First-principles data

r2SCAN meta-GGA predicts that Ta substituting for Hf (13-fold site) in monoclinic Ge2Hf3Pd4Si2 in C2/m (1/9 substitution) has a substitution energy of 1.70 eV.
DFT-LDA gives In substituting for Ga (site 1 of 4) in monoclinic AlAsGa2Sb2 in Pm (1/8 substitution) (remark: doubtful: it includes the strain energy of another functional's geometry) a substitution energy of 0.37 eV.